An O atom (neighbours Ga at 1.94 Å (which has 5 O), In at 2.04 Å (3 O), In at 2.29 Å (7 O); 4.13 Å from the defect) at an O vacancy (charge +1; the missing O was bonded to 1 In and 2 Ga; nearest metals Ga at 1.5 Å, Ga at 2.1 Å, In at 2.2 Å, Ga at 3.4 Å and Ga at 3.4 Å) in amorphous In-Ga oxide (In:Ga = 1:2) was studied in HSE06 on r2SCAN geometries (remark: not checked against measurements; a learned potential made the glass; this form is never the stable one in HSE06), where its Fermi contact coupling A_iso of ¹⁷O equals -10.4 MHz, its ¹⁷O hyperfine coupling Axx (smallest-magnitude principal value) equals -0.2 MHz, its ¹⁷O hyperfine principal value (intermediate in magnitude) equals 0.4 MHz and its ¹⁷O hyperfine principal value (largest in magnitude) equals -31.3 MHz. An O atom (neighbours Ga at 1.91 Å (which has 4 O), Ga at 1.94 Å (4 O), In at 2.27 Å (6 O), In at 2.32 Å (5 O); 3.5 Å from the defect) at an O vacancy (charge +1; the missing O was bonded to 1 In, 1 Ga and 1 Zn; nearest metals Ga at 1.9 Å, Zn at 2.0 Å, In at 2.6 Å, In at 3.1 Å and Ga at 3.4 Å) in amorphous In-Ga-Zn-O (In:Ga:Zn = 1:2:1) was studied in HSE06 on r2SCAN geometries (remark: not checked against measurements; a learned potential made the glass; this form is never the stable one in HSE06), where its Fermi contact coupling A_iso of ¹⁷O equals -83.0 MHz, its ¹⁷O hyperfine coupling Axx (smallest-magnitude principal value) equals -72.0 MHz, its ¹⁷O hyperfine principal value (intermediate in magnitude) equals -72.0 MHz and its ¹⁷O hyperfine principal value (largest in magnitude) equals -104 MHz. An O atom (neighbours Zn at 2.06 Å (which has 4 O), In at 2.09 Å (6 O), In at 2.22 Å (5 O), In at 2.29 Å (7 O); 3.32 Å from the defect) at an O vacancy (charge +1; the missing O was bonded to 1 In and 2 Zn; nearest metals In at 2.0 Å, Zn at 2.1 Å, Zn at 2.2 Å, In at 3.3 Å and Ga at 3.5 Å) in amorphous In-Ga-Zn-O (In:Ga:Zn = 3:1:2) was studied in LAK on r2SCAN geometries (remark: not checked against measurements; a learned potential made the glass; this form is never the stable one in HSE06), where its Fermi contact coupling A_iso of ¹⁷O equals -29.1 MHz, its ¹⁷O hyperfine coupling Axx (smallest-magnitude principal value) equals -21.3 MHz, its ¹⁷O hyperfine principal value (intermediate in magnitude) equals -21.4 MHz and its ¹⁷O hyperfine principal value (largest in magnitude) equals -44.6 MHz. Within LAK on r2SCAN geometries, an O atom (neighbours Ga at 1.86 Å (which has 3 O), Zn at 1.92 Å (4 O), Zn at 2.01 Å (5 O), Zn at 2.07 Å (4 O); 2.94 Å from the defect) at an O vacancy (charge +1; the missing O was bonded to 1 Ga and 2 Zn; nearest metals Ga at 1.9 Å, Zn at 2.2 Å, Zn at 2.3 Å, Zn at 3.3 Å and Zn at 3.4 Å) in gallium zinc oxide (amorphous, 1 Ga per 2 Zn) (remark: not checked against measurements; a learned potential made the glass; this form is never the stable one in HSE06) is found to have a Fermi contact coupling A_iso of ¹⁷O of -53.5 MHz, a ¹⁷O hyperfine coupling Axx (smallest-magnitude principal value) of -44.7 MHz, a ¹⁷O hyperfine principal value (intermediate in magnitude) of -45.0 MHz and a ¹⁷O hyperfine principal value (largest in magnitude) of -70.7 MHz. Within LAK on r2SCAN geometries, an O atom (neighbours Ga at 1.83 Å (which has 3 O), Ga at 1.86 Å (4 O), Zn at 2.07 Å (4 O); 2.69 Å from the defect) at an O vacancy (charge +1; the missing O was bonded to 3 Ga; nearest metals Ga at 1.6 Å, Ga at 1.9 Å, Ga at 2.2 Å, Zn at 3.4 Å and Ga at 3.5 Å) in amorphous Ga-Zn oxide (Ga:Zn = 2:1) (remark: not checked against measurements; a learned potential made the glass; this form is never the stable one in HSE06) is found to have a Fermi contact coupling A_iso of ¹⁷O of -46.5 MHz, a ¹⁷O hyperfine coupling Axx (smallest-magnitude principal value) of -31.3 MHz, a ¹⁷O hyperfine principal value (intermediate in magnitude) of -32.0 MHz and a ¹⁷O hyperfine principal value (largest in magnitude) of -76.1 MHz. An O atom (neighbours Ga at 1.87 Å (which has 4 O), In at 2.14 Å (5 O), In at 2.14 Å (4 O); 2.34 Å from the defect) at an O vacancy (charge +1; the missing O was bonded to 2 In and 1 Ga; nearest metals Ga at 1.7 Å, In at 1.9 Å, In at 2.7 Å, Ga at 3.1 Å and Ga at 3.3 Å) in indium gallium oxide (amorphous, 1 In per 1 Ga) was studied in LAK on r2SCAN geometries (remark: not checked against measurements; a learned potential made the glass; this form is never the stable one in HSE06), where its Fermi contact coupling A_iso of ¹⁷O equals -48.4 MHz, its ¹⁷O hyperfine coupling Axx (smallest-magnitude principal value) equals -35.5 MHz, its ¹⁷O hyperfine principal value (intermediate in magnitude) equals -35.8 MHz and its ¹⁷O hyperfine principal value (largest in magnitude) equals -73.8 MHz. An O atom (neighbours In at 2.12 Å (which has 4 O), In at 2.20 Å (5 O), Ga at 2.21 Å (4 O), In at 2.44 Å (5 O); 3.09 Å from the defect) at an O vacancy (charge +1; the missing O was bonded to 2 Ga and 1 Zn; nearest metals Ga at 1.8 Å, Zn at 2.1 Å, Ga at 2.5 Å, In at 3.4 Å and In at 3.7 Å) in low-density a-InGaZnO₄ (ρ = 5.24 g/cm³) was studied in DFT-r2SCAN (remark: not checked against measurements; a learned potential made the glass; this form is never the stable one in HSE06), where its Fermi contact coupling A_iso of ¹⁷O equals -68.1 MHz, its ¹⁷O hyperfine coupling Axx (smallest-magnitude principal value) equals -55.5 MHz, its ¹⁷O hyperfine principal value (intermediate in magnitude) equals -55.8 MHz and its ¹⁷O hyperfine principal value (largest in magnitude) equals -93.1 MHz. Within LAK on r2SCAN geometries, an O atom (neighbours Ga at 1.83 Å (which has 4 O), Zn at 1.91 Å (4 O), In at 2.16 Å (5 O); 2.75 Å from the defect) at an O vacancy holding two H (charge +1; as two H on metals; the missing O was bonded to 1 In, 1 Ga and 2 Zn; nearest metals Ga at 1.7 Å, Zn at 1.9 Å, Zn at 2.3 Å, In at 2.8 Å and Zn at 3.5 Å) in amorphous In-Ga-Zn-O (In:Ga:Zn = 1:3:2) (remark: a learned potential made the glass; this form is never the stable one in HSE06) is found to have a Fermi contact coupling A_iso of ¹⁷O of -10.3 MHz, a ¹⁷O hyperfine coupling Axx (smallest-magnitude principal value) of -5.9 MHz, a ¹⁷O hyperfine principal value (intermediate in magnitude) of -6.0 MHz and a ¹⁷O hyperfine principal value (largest in magnitude) of -19.0 MHz. An O atom (neighbours Ga at 1.89 Å (which has 4 O), Zn at 1.99 Å (4 O), Zn at 2.02 Å (4 O), In at 2.34 Å (5 O); 2.91 Å from the defect) at an O vacancy (charge +1; the missing O was bonded to 1 In, 1 Ga and 1 Zn; nearest metals In at 1.9 Å, Zn at 2.2 Å, Ga at 2.8 Å, Zn at 3.1 Å and Zn at 3.3 Å) in amorphous In-Ga-Zn oxide (In:Ga:Zn = 1:1:4) was studied in DFT-r2SCAN (remark: not checked against measurements; a learned potential made the glass; it may ionize in a larger cell; this form is never the stable one in HSE06), where its Fermi contact coupling A_iso of ¹⁷O equals -107 MHz, its ¹⁷O hyperfine coupling Axx (smallest-magnitude principal value) equals -101 MHz, its ¹⁷O hyperfine principal value (intermediate in magnitude) equals -101 MHz and its ¹⁷O hyperfine principal value (largest in magnitude) equals -120 MHz. An O atom (neighbours Zn at 1.93 Å (which has 3 O), Zn at 1.97 Å (4 O), Zn at 1.97 Å (4 O), In at 2.30 Å (6 O); 3.16 Å from the defect) at an O vacancy (charge +1; the missing O was bonded to 2 In and 3 Zn; nearest metals Zn at 1.9 Å, In at 2.2 Å, Zn at 2.4 Å, Zn at 2.6 Å and In at 2.6 Å) in amorphous In-Zn oxide (In:Zn = 1:1) was studied in HSE06 on r2SCAN geometries (remark: not checked against measurements; a learned potential made the glass; it may ionize in a larger cell; this form is never the stable one in HSE06), where its Fermi contact coupling A_iso of ¹⁷O equals -33.8 MHz, its ¹⁷O hyperfine coupling Axx (smallest-magnitude principal value) equals -25.1 MHz, its ¹⁷O hyperfine principal value (intermediate in magnitude) equals -25.3 MHz and its ¹⁷O hyperfine principal value (largest in magnitude) equals -51.0 MHz. Within HSE06 on r2SCAN geometries, an O atom (neighbours Ga at 1.82 Å (which has 5 O), Ga at 1.85 Å (4 O), Zn at 2.14 Å (4 O); 1.62 Å from the defect) at an O vacancy holding one H (charge 0; as H on metal; the missing O was bonded to 2 Ga and 2 Zn; nearest metals Zn at 1.8 Å, Ga at 1.9 Å, Zn at 2.2 Å, Ga at 2.3 Å and Ga at 3.2 Å) in gallium zinc oxide (amorphous, 5 Ga per 1 Zn) (remark: not checked against measurements; a learned potential made the glass; this form is never the stable one in HSE06) is found to have a Fermi contact coupling A_iso of ¹⁷O of -38.8 MHz, a ¹⁷O hyperfine coupling Axx (smallest-magnitude principal value) of -18.3 MHz, a ¹⁷O hyperfine principal value (intermediate in magnitude) of -18.8 MHz and a ¹⁷O hyperfine principal value (largest in magnitude) of -79.3 MHz. An O atom (neighbours Ga at 1.89 Å (which has 3 O), Ga at 1.92 Å (4 O), In at 2.24 Å (6 O); 2.03 Å from the defect) at an O vacancy holding one H (charge 0; as H on metal; the missing O was bonded to 3 Ga; nearest metals Ga at 1.6 Å, Ga at 1.9 Å, Ga at 2.3 Å, Ga at 3.4 Å and Ga at 3.6 Å) in indium gallium oxide (amorphous, 1 In per 5 Ga) was studied in HSE06 on r2SCAN geometries (remark: not checked against measurements; a learned potential made the glass; this form is never the stable one in HSE06), where its Fermi contact coupling A_iso of ¹⁷O equals -60.4 MHz, its ¹⁷O hyperfine coupling Axx (smallest-magnitude principal value) equals -46.6 MHz, its ¹⁷O hyperfine principal value (intermediate in magnitude) equals -46.9 MHz and its ¹⁷O hyperfine principal value (largest in magnitude) equals -87.8 MHz. Within HSE06 on r2SCAN geometries, an O atom (neighbours Ga at 1.84 Å (which has 5 O), Ga at 1.87 Å (5 O), Ga at 1.90 Å (3 O); 3.86 Å from the defect) at an O vacancy holding one H (charge 0; as H on metal; the missing O was bonded to 3 Ga; nearest metals Ga at 1.8 Å, Ga at 2.0 Å, Ga at 2.2 Å, Ga at 3.2 Å and Ga at 3.3 Å) in Ga₂O₃ with an amorphous structure (remark: not checked against measurements; a learned potential made the glass; this form is never the stable one in HSE06) is found to have a Fermi contact coupling A_iso of ¹⁷O of -53.7 MHz, a ¹⁷O hyperfine coupling Axx (smallest-magnitude principal value) of -45.0 MHz, a ¹⁷O hyperfine principal value (intermediate in magnitude) of -45.2 MHz and a ¹⁷O hyperfine principal value (largest in magnitude) of -70.8 MHz. An O atom (neighbours Ga at 1.86 Å (which has 5 O), Zn at 2.01 Å (4 O), In at 2.19 Å (6 O), In at 2.52 Å (6 O); 2.33 Å from the defect) at interstitial H (charge 0; as H on metal; nearest metals Zn at 1.8 Å, In at 2.0 Å, In at 2.7 Å, Zn at 2.9 Å and Zn at 3.6 Å) in amorphous In-Ga-Zn oxide (In:Ga:Zn = 5:1:3) was studied in DFT-r2SCAN (remark: a learned potential made the glass; the structure isn't a minimum in HSE06; this form is never the stable one in HSE06), where its Fermi contact coupling A_iso of ¹⁷O equals -30.0 MHz, its ¹⁷O hyperfine coupling Axx (smallest-magnitude principal value) equals -13.4 MHz, its ¹⁷O hyperfine principal value (intermediate in magnitude) equals -13.6 MHz and its ¹⁷O hyperfine principal value (largest in magnitude) equals -62.9 MHz. Within LAK on r2SCAN geometries, an O atom (neighbours In at 2.18 Å (which has 5 O), In at 2.21 Å (6 O), In at 2.23 Å (6 O), Zn at 2.30 Å (5 O); 4.8 Å from the defect) at an O vacancy holding one H (charge 0; as H on metal; the missing O was bonded to 3 In and 1 Zn; nearest metals Zn at 1.6 Å, In at 2.1 Å, In at 2.2 Å, In at 3.6 Å and In at 3.6 Å) in amorphous In-Ga-Zn oxide (In:Ga:Zn = 4:1:1) (remark: not checked against measurements; a learned potential made the glass; this form is never the stable one in HSE06) is found to have a Fermi contact coupling A_iso of ¹⁷O of -57.2 MHz, a ¹⁷O hyperfine coupling Axx (smallest-magnitude principal value) of -42.9 MHz, a ¹⁷O hyperfine principal value (intermediate in magnitude) of -43.3 MHz and a ¹⁷O hyperfine principal value (largest in magnitude) of -85.4 MHz. Within DFT-r2SCAN, an O atom (neighbours Ga at 1.90 Å (which has 4 O), In at 2.27 Å (6 O), In at 2.37 Å (4 O), In at 2.40 Å (5 O); 3.03 Å from the defect) at an O vacancy (charge +1; the missing O was bonded to 3 In and 1 Ga; nearest metals In at 1.9 Å, Ga at 2.0 Å, In at 2.7 Å, In at 2.7 Å and In at 3.6 Å) in amorphous In-Ga-Zn-O (In:Ga:Zn = 3:1:1) (remark: not checked against measurements; a learned potential made the glass; this form is never the stable one in HSE06) is found to have a Fermi contact coupling A_iso of ¹⁷O of -53.8 MHz, a ¹⁷O hyperfine coupling Axx (smallest-magnitude principal value) of -42.5 MHz, a ¹⁷O hyperfine principal value (intermediate in magnitude) of -42.7 MHz and a ¹⁷O hyperfine principal value (largest in magnitude) of -76.1 MHz. Within DFT-r2SCAN, an O atom (neighbours Zn at 2.03 Å (which has 4 O), In at 2.19 Å (4 O), In at 2.21 Å (5 O), In at 2.23 Å (5 O); 3.51 Å from the defect) at an O vacancy (charge +1; the missing O was bonded to 3 In; nearest metals In at 2.1 Å, In at 2.2 Å, In at 2.3 Å, Ga at 3.0 Å and Ga at 3.4 Å) in amorphous In-Ga-Zn oxide (In:Ga:Zn = 3:2:1) (remark: not checked against measurements; a learned potential made the glass; it may ionize in a larger cell; this form is never the stable one in HSE06) is found to have a Fermi contact coupling A_iso of ¹⁷O of -58.0 MHz, a ¹⁷O hyperfine coupling Axx (smallest-magnitude principal value) of -51.1 MHz, a ¹⁷O hyperfine principal value (intermediate in magnitude) of -51.3 MHz and a ¹⁷O hyperfine principal value (largest in magnitude) of -71.6 MHz. An O atom (neighbours Ga at 1.88 Å (which has 4 O), Zn at 2.12 Å (4 O), In at 2.19 Å (5 O), In at 2.25 Å (4 O); 3.18 Å from the defect) at an O vacancy (charge +1; the missing O was bonded to 2 In and 1 Ga; nearest metals In at 2.3 Å, In at 2.4 Å, Ga at 2.9 Å, In at 3.0 Å and Zn at 3.4 Å) in amorphous In-Ga-Zn-O (In:Ga:Zn = 2:3:1) was studied in DFT-r2SCAN (remark: not checked against measurements; a learned potential made the glass; it may ionize in a larger cell; this form is never the stable one in HSE06), where its Fermi contact coupling A_iso of ¹⁷O equals -99.0 MHz, its ¹⁷O hyperfine coupling Axx (smallest-magnitude principal value) equals -89.0 MHz, its ¹⁷O hyperfine principal value (intermediate in magnitude) equals -89.0 MHz and its ¹⁷O hyperfine principal value (largest in magnitude) equals -120 MHz. Within LAK on r2SCAN geometries, an O atom (neighbours Ga at 1.82 Å (which has 3 O), Zn at 1.97 Å (5 O), In at 2.04 Å (5 O); 3.41 Å from the defect) at an O vacancy holding one H (charge 0; as H on metal; the missing O was bonded to 1 In, 2 Ga and 1 Zn; nearest metals Ga at 1.7 Å, Ga at 1.9 Å, Zn at 1.9 Å, In at 2.6 Å and Ga at 3.2 Å) in amorphous In-Ga-Zn-O (In:Ga:Zn = 1:3:6) (remark: not checked against measurements; a learned potential made the glass; this form is never the stable one in HSE06) is found to have a Fermi contact coupling A_iso of ¹⁷O of -29.4 MHz, a ¹⁷O hyperfine coupling Axx (smallest-magnitude principal value) of -18.0 MHz, a ¹⁷O hyperfine principal value (intermediate in magnitude) of -18.2 MHz and a ¹⁷O hyperfine principal value (largest in magnitude) of -52.2 MHz. Within LAK on r2SCAN geometries, an O atom (neighbours In at 2.16 Å (which has 6 O), In at 2.17 Å (5 O), In at 2.30 Å (5 O), In at 2.34 Å (6 O); 3.08 Å from the defect) at an O vacancy (charge +1; the missing O was bonded to 1 In and 2 Zn; nearest metals Zn at 1.8 Å, In at 2.0 Å, Zn at 2.3 Å, In at 3.1 Å and In at 3.6 Å) in indium zinc oxide (amorphous, 5 In per 1 Zn) (remark: not checked against measurements; a learned potential made the glass; it may ionize in a larger cell; this form is never the stable one in HSE06) is found to have a Fermi contact coupling A_iso of ¹⁷O of -50.4 MHz, a ¹⁷O hyperfine coupling Axx (smallest-magnitude principal value) of -42.9 MHz, a ¹⁷O hyperfine principal value (intermediate in magnitude) of -43.1 MHz and a ¹⁷O hyperfine principal value (largest in magnitude) of -65.1 MHz. An O atom (neighbours Zn at 1.93 Å (which has 4 O), Zn at 2.00 Å (4 O), Zn at 2.02 Å (4 O), In at 2.33 Å (6 O); 3.11 Å from the defect) at an O vacancy (charge +1; the missing O was bonded to 2 In and 2 Zn; nearest metals In at 1.8 Å, Zn at 2.3 Å, Zn at 2.6 Å, In at 2.6 Å and Zn at 3.3 Å) in indium zinc oxide (amorphous, 2 In per 1 Zn) was studied in HSE06 on r2SCAN geometries (remark: not checked against measurements; a learned potential made the glass; it may ionize in a larger cell; this form is never the stable one in HSE06), where its Fermi contact coupling A_iso of ¹⁷O equals -52.3 MHz, its ¹⁷O hyperfine coupling Axx (smallest-magnitude principal value) equals -35.7 MHz, its ¹⁷O hyperfine principal value (intermediate in magnitude) equals -35.9 MHz and its ¹⁷O hyperfine principal value (largest in magnitude) equals -85.4 MHz. An O atom (neighbours Zn at 1.98 Å (which has 3 O), Zn at 2.01 Å (4 O), In at 2.11 Å (4 O), Zn at 2.14 Å (5 O); 2.71 Å from the defect) at an O vacancy (charge +1; the missing O was bonded to 1 In and 4 Zn; nearest metals Zn at 2.0 Å, Zn at 2.0 Å, Zn at 2.0 Å, In at 2.5 Å and Zn at 2.7 Å) in indium zinc oxide (amorphous, 1 In per 5 Zn) was studied in DFT-r2SCAN (remark: not checked against measurements; a learned potential made the glass; it may ionize in a larger cell; this form is never the stable one in HSE06), where its Fermi contact coupling A_iso of ¹⁷O equals -20.2 MHz, its ¹⁷O hyperfine coupling Axx (smallest-magnitude principal value) equals -13.4 MHz, its ¹⁷O hyperfine principal value (intermediate in magnitude) equals -13.5 MHz and its ¹⁷O hyperfine principal value (largest in magnitude) equals -33.6 MHz. Within DFT-r2SCAN, an O atom (neighbours Ga at 1.81 Å (which has 4 O), Zn at 1.92 Å (4 O), Zn at 1.98 Å (5 O); 2.43 Å from the defect) at interstitial H (charge 0; as H on metal; nearest metals Zn at 1.7 Å, Zn at 1.8 Å, Ga at 2.9 Å, Ga at 3.0 Å and In at 3.1 Å) in amorphous In-Ga-Zn-O (In:Ga:Zn = 1:4:1) (remark: a learned potential made the glass; the structure isn't a minimum in HSE06; this form is never the stable one in HSE06) is found to have a Fermi contact coupling A_iso of ¹⁷O of -36.1 MHz, a ¹⁷O hyperfine coupling Axx (smallest-magnitude principal value) of -14.9 MHz, a ¹⁷O hyperfine principal value (intermediate in magnitude) of -15.0 MHz and a ¹⁷O hyperfine principal value (largest in magnitude) of -78.4 MHz. Within DFT-r2SCAN, an O atom (neighbours Ga at 1.83 Å (which has 5 O), Zn at 1.88 Å (4 O), In at 2.12 Å (6 O); 2.44 Å from the defect) at interstitial H (charge 0; as H on metal; nearest metals Zn at 1.7 Å, Zn at 2.0 Å, In at 3.1 Å, Ga at 3.1 Å and Zn at 3.3 Å) in amorphous In-Ga-Zn oxide (In:Ga:Zn = 2:1:2) (remark: a learned potential made the glass; the structure isn't a minimum in HSE06; this form is never the stable one in HSE06) is found to have a Fermi contact coupling A_iso of ¹⁷O of -44.0 MHz, a ¹⁷O hyperfine coupling Axx (smallest-magnitude principal value) of -16.0 MHz, a ¹⁷O hyperfine principal value (intermediate in magnitude) of -16.0 MHz and a ¹⁷O hyperfine principal value (largest in magnitude) of -100 MHz.